Crystal  Symmetry  Theory  Magnetization M [Bohr magnetons per atom]
Ba2 Bi1 La1 O6  I4/m  DFT-HSE06  0.00
Ag3FeCl6  R3  r2SCAN+U+rVV10  0.00
Cl2 Cr1  P2$_1$/c  r2SCAN+rVV10  0.00
As1 Co1 S1  Pmn2$_1$  DFT-r2SCAN  0.00